Calculated properties

At the LDA level, FeSe (space group P63/mmc) (uniaxially strained by -1.5% along [1-100]) shows a theoretical VBM–CBM gap of 0.0 eV.
At the LDA level, NbSi8Ti3 (space group Pmm2) (uniaxially strained by +2% along [100]) shows a theoretical VBM–CBM gap of 0.0 eV.
At the PBE level, a freestanding sheet of Te2W (uniaxial strain ε_yy = +0.8%, y in-plane and ⊥ shortest lattice vector) shows a theoretical VBM–CBM gap of 1.0 eV.
At the LDA level, spinel Mg2O4Si (uniaxially strained by -2.4% along [110]) shows a theoretical VBM–CBM gap of 4.9 eV. In experiments on unstrained Mg2O4Si (forsterite, Pnma), the band gap is 7.8 eV.
At the HSE06@PBE level, BiCsF4 (space group R-3m) (sheared by +1.5% between the [0001] and [1-100] axes) shows a theoretical VBM–CBM gap of 6.1 eV.
According to HSE06, GaTaC2 (space group P63mc) has a theoretical VBM–CBM gap of 1.2 eV.
At the GW (G0W0@LDA) level, S2W (space group P63/mmc) (-1.5% isotropic strain within the (0001) plane) shows a theoretical VBM–CBM gap of 1.4 eV. In experiments on unstrained S2W (layer-type, P63/mmc), the band gap is 1.35 eV.
At the PBEsol level, MoSi6W2 (space group C222) (+1.5% equibiaxial strain in (100), other strain components zero) shows a theoretical VBM–CBM gap of 0.0 eV.
According to PBE, Pb6O (space group P-31c) (-1% biaxial strain in the (0001) plane) has a theoretical VBM–CBM gap of 0.0 eV.
According to PBE, GePb3Sn2 (space group Imm2) (sheared by +1.5% between the [100] and [010] axes) has a theoretical VBM–CBM gap of 0.0 eV.
At the PBEsol0 level, zinc-blende GaN (space group F-43m) shows a theoretical VBM–CBM gap of 3.3 eV. Experimentally, it has a band gap of 3.27 eV (zinc-blende, approximate value).
According to vdW-DF-cx, Ga4InPSb4 (space group R3m) (+2% isotropic strain within the (10-10) plane) has a theoretical VBM–CBM gap of 0.0 eV.
According to PBE0@PBE, Cd2MgO4Sn (space group Pmm2) has a theoretical VBM–CBM gap of 2.2 eV.
According to vdW-DF-cx, GaInS2 (space group P-6m2) (uniaxial [1-100] strain of -2.25%, laterally clamped) has a theoretical VBM–CBM gap of 1.2 eV.
According to PBE, O6Pb2TiZr (space group P4mm) (uniaxially strained by +0.5% along [110]) has a theoretical VBM–CBM gap of 2.4 eV.
According to HSE06@PBE, CsI3Sr (space group Pm-3m) has a theoretical VBM–CBM gap of 4.5 eV.
At the PBE0 level, wurtzite AlSb (space group P63mc) (+1.5% biaxial strain in the (0001) plane, other dimensions held) shows a theoretical VBM–CBM gap of 2.1 eV. Measurements on unstrained AlSb (F-43m) find a band gap of 1.63 eV (300 K, bulk).
According to HSE06@PBE, AsGa4P3 (space group Cm) has a theoretical VBM–CBM gap of 2.2 eV. In experiments on GaP0.75As0.25 (alloy, F-43m), the band gap is 2.12 eV (300 K, indirect, single-crystal epitaxial film, optical measurement).
At the rVV10 level, α-OSn (remark: doubtful) shows a theoretical VBM–CBM gap of 0.4 eV. Experimentally, it has a band gap of 0.7 eV (indirect, optical absorption).
According to vdW-DF-C09, AgCu3Ni2Sn2 (space group Pmm2) (uniaxially strained by +1.5% along [100]) has a theoretical VBM–CBM gap of 0.0 eV.
At the PBEsol level, stannite-type Cu2FeSe4Sn (uniaxial [110] strain of -1.5%, laterally clamped) shows a theoretical VBM–CBM gap of 0.0 eV. In the lab, Cu2FeSe4Sn (stannite, I-42m) shows an optical gap of 1.05 eV (approximate, film grown at 350 C, UV-visible spectrophotometry).
According to PBE, Mg2S3SeZn2 (space group P3m1) has a theoretical VBM–CBM gap of 1.8 eV.
According to HSE06@PBE, HfO8Zr3 (space group P-4m2) (-2% isotropic strain within the (001) plane) has a theoretical VBM–CBM gap of 6.3 eV.
At the revTPSS level, WSeTe (space group P-3m1) (P-3m1 order with 10% unlike pairs) shows a theoretical VBM–CBM gap of 0.5 eV.